Computed values

We ran r2SCAN+U on Ba5V5O14 (space group P-3m1) and found that its shear modulus G is 41 GPa and its E-modulus is 108 GPa. When Ta3NbW (space group C2/m) is calculated with DFT-r2SCAN, the shear modulus G is 63 GPa and the E-modulus is 173 GPa. When Zr8C4O3 (space group C2/m) is calculated with DFT-PBEsol, the shear modulus G is 126 GPa and the E-modulus is 315 GPa. We ran DFT-r2SCAN on AgCuAl2O4 (space group P-6m2) and found that its shear modulus G is 72 GPa and its E-modulus is 190 GPa. When Pt8Cd (space group I4/mmm) is calculated with DFT-r2SCAN, the shear modulus G is 72 GPa and the E-modulus is 197 GPa. When ordered In0.5Al0.5Bi (space group I-42d) is calculated with r2SCAN+rVV10, the shear modulus G is 21 GPa and the E-modulus is 54 GPa. When PtSnSi (space group F-43m) is calculated with DFT-r2SCAN, the shear modulus G is 19 GPa and the E-modulus is 53 GPa. When SrNi4O8 (space group R-3m) is calculated with r2SCAN+U, the shear modulus G is 53 GPa and the E-modulus is 135 GPa. When MnPt4Cu3 (space group I4/mmm) is calculated with DFT-r2SCAN, the shear modulus G is 74 GPa and the E-modulus is 199 GPa. We ran DFT-r2SCAN on RuSe2 (space group Pnnm) and found that its shear modulus G is 91 GPa and its E-modulus is 225 GPa. When Ce2NiRu (space group P21/c) is calculated with DFT-r2SCAN, the shear modulus G is 12 GPa and the E-modulus is 34 GPa. We ran DFT-PBEsol on Pt5PbSi (space group P4/mmm) and found that its shear modulus G is 64 GPa and its E-modulus is 173 GPa. When yttrium chromite (YCrO3) (space group Pnma) is calculated with DFT-r2SCAN, the shear modulus G is 106 GPa and the E-modulus is 271 GPa. When SrWN3 (space group P21/c) is calculated with DFT-r2SCAN, the shear modulus G is 44 GPa and the E-modulus is 112 GPa. We ran r2SCAN+rVV10 on Ag2GaAlO4 (space group P-3m1) and found that its shear modulus G is 54 GPa and its E-modulus is 147 GPa. When Th4AlGe (space group I422) is calculated with DFT-r2SCAN, the shear modulus G is 34 GPa and the E-modulus is 89 GPa.